Computed values

With DFT (PBEsol), we obtain for the band of the antisymmetric N-C stretch of CH3 bonded to N (3 modes per cell) at the reacting site after the step La-O-H* + Hf(NMe2)4 → La-O-Hf(NMe2)3* + HNMe2 (earlier: LaCp3 binds at O-H and loses Cp as CpH, then H2O replaces the grafted group's Cp with OH, releasing CpH (twice)) on SiO2(101) (α-cristobalite, 4.9 single silanols/nm²) (1.6 nm² cell) (remark: such values missed their lab check in r2SCAN+rVV10; another conformer than in r2SCAN+rVV10; other bonds also changed, which the equation doesn't show; the product may have lower forms) a harmonic vibrational frequency (intensity-weighted average) of 1169 1/cm.
With r²SCAN ΔSCF on r²SCAN+rVV10 geometries, we obtain for an N atom (bonded to 2 C and Si, and to Ta of the surface; one of 2 alike) of intact adsorbed SiH2(NEt2)2 on adsorbate-free cubic-phase TaN(100) with structural distortion (coverage 0.65 per nm²) (remark: not checked against measurements; the thin slab distorts; the surface is metastable, as it has a lower form; the slab is probably too thin, so it may be 0.4 eV off) an initial-state part of the N 1s shift (relative to N bonded to 2 C and Si in gaseous SiH2(NEt2)2, after adding the adsorbate-free surface's work function) of 1.96 eV.
With PBE0-D3(BJ) on r²SCAN+rVV10 geometries, we obtain for the reaction La-O + NH3 → La-NH2 + H-O of one molecule with one La-O bond in a-La2O3 (at one 2.36 Å bond picked as typical, with the attacked La bonded to 6 O, and the leaving O to 4 La at angles of 100°, 120° and 133° to the bond) (remark: not checked against measurements; a learned potential made the glass; other bonds change too; the search is unsure in glasses with a metal) an insertion energy of the intact molecule from the gas phase to a site beside the bond in the empty glass of 0.15 eV.
With DD-RSH-CAM, we obtain for Sc on Ge's site in rutile GeO2 [P42/mnm] (remark: less sure for a partly filled d or f shell; a charge may not be stable; the host's gap may be too wide; this method missed its lab check) an E(+1/0) - E_VBM of 1.20 eV, an E_CBM - E(+1/0) of 4.00 eV, an E(0/-1) - E_VBM of 1.42 eV and an E_CBM - E(0/-1) of 3.77 eV.
Calculations on a single Pb adatom on the Nb(110) surface with transition-state theory on r²SCAN+rVV10 (remark: this method missed its lab check on barriers) yield a hopping rate per path in the easiest direction at 25 °C of 1.1e+09 s⁻¹, a hopping rate per path in the easiest direction at 100 °C of 4.1e+09 s⁻¹ and a hopping rate per path in the easiest direction at 250 °C of 1.9e+10 s⁻¹.
Calculations on the Be_i defect in sinoite (disilicon dinitride oxide) (in the lowest form on its migration path) with DFT (PBEsol) (remark: a rival form or path lies close; not checked against measurements) yield a P_min (q = +2, E_F at VBM), lowest principal value of the elastic dipole tensor P_ij (P > 0 for expansion) of -10.8 eV, a middle principal elastic dipole moment at charge +2, Fermi level at VBM (sign convention: positive expands the crystal) of -2.7 eV and a largest principal value of the elastic dipole tensor in charge state +2 with the Fermi level at the VBM (positive for lattice expansion) of -0.8 eV.
Calculations on the F-decorated V_N near the interface between Si3N4 and the polar Al0.25Ga0.75N surfaces (3.9 Å into the Al0.25Ga0.75N from interface 1, the metal face, (0001), of Al0.25Ga0.75N against Si3N4) with hybrid DFT (HSE06) (remark: one site in one model; this method missed its lab check) yield an ε(+2/0) − E_VBM, Al0.25Ga0.75N of 2.66 eV.
Calculations on the product complex of the gas-phase ligand exchange MoCl4 + Al(C2H5)3 → Mo(C2H5)Cl3 + Al(C2H5)2Cl (triplet) with ωB97X-D3(BJ) yield an Al–Cl separation for the bond created by the reaction of 2.27 angstrom and an Al-Cl Mayer bond order (bond formed by the reaction) of 0.64.